First-principles data

| compound | system | functional | mean net Bader charge of Ti [e] | mean net Bader charge of Hf [e] | mean net Bader charge of O [e] |
|---|---|---|---|---|---|
| antipolar Pbca-HfO2 with 6.25% of the host cations replaced by titanium | clamped to the polar phase's (001) plane at 0% biaxial strain, in its own lowest orientation, one quasi-random Hf30Ti2O64 cell | r2SCAN+rVV10 | 2.36 | 2.73 | -1.35 |